beta-Sn3N4(0001) surface, 3.4 Å slab by PBE (remark: doubtful: it includes the strain energy of another functional's geometry) -> surface energy σ 0.9 J m-2
AuNiPdSn intermetallic [P3m1, trigonal], (11-20) face, 4.0 Å slab by PBE (remark: doubtful: it includes the strain energy of another functional's geometry) -> surface energy σ 0.9 J m-2
Ni6Ge2P(10-10) surface [P-62m, hexagonal], 10.6 Å slab by MACE-MPA-0 (machine-learned potential) -> surface energy σ 1.6 J m-2
thorium rhodium silicide (ThRhSi3) [I4mm, tetragonal], (100) face, 8.5 Å slab by LDA (remark: doubtful: it includes the strain energy of another functional's geometry) -> surface energy σ 1.5 J m-2
strontium nitride (Sr2N) [R-3m, rhombohedral], (11-20) face, 5.7 Å slab by LDA (remark: doubtful: it includes the strain energy of another functional's geometry) -> surface energy σ 0.7 J m-2
RuAl2 intermetallic [I4/mmm, tetragonal], (110) face, 4.5 Å slab by MACE-MPA-0 (machine-learned potential) -> surface energy σ 1.6 J m-2
platinum nickel germanide (PtNiGe2) [P2_1/m, monoclinic], (010) face, 3.6 Å slab by SevenNet-0 (machine-learned potential) -> surface energy σ 0.9 J m-2
TiVSi4 [Amm2], (010) surface, 3.5 Å film by PBEsol -> surface energy σ 2.3 J m-2
perovskite LaInO3(001) surface, 8.7 Å slab by SevenNet-0 (machine-learned potential) -> surface energy σ 1.0 J m-2
PdNi3 intermetallic [Pmmn, orthorhombic], (100) face, 8.3 Å slab by MEAM (force field) -> surface energy σ 1.5 J m-2
Li2TiO3 [C2/c], (010) surface, 12.8 Å film by revPBE (remark: doubtful: it includes the strain energy of another functional's geometry) -> surface energy σ 1.8 J m-2
Ga2AlPAs2(100) surface [I-4m2, tetragonal], 7.9 Å slab by r2SCAN (remark: doubtful: it includes the strain energy of another functional's geometry) -> surface energy σ 0.8 J m-2
indium aluminum antimonide (In2AlSb3) [I-4m2, tetragonal], (100) face, 9.2 Å slab by r2SCAN -> surface energy σ 0.5 J m-2
indium gallium aluminum arsenide (InGaAlAs3) [Cm, monoclinic], (010) face, 8.2 Å slab by PBEsol -> surface energy σ 0.7 J m-2
CsCNS(100) surface [Pnma, orthorhombic], 11.9 Å slab by PBEsol -> surface energy σ 0.1 J m-2
BaRhAgAs2 [I-4m2], (100) surface, 4.4 Å film by PBEsol (remark: doubtful: it includes the strain energy of another functional's geometry) -> surface energy σ 0.6 J m-2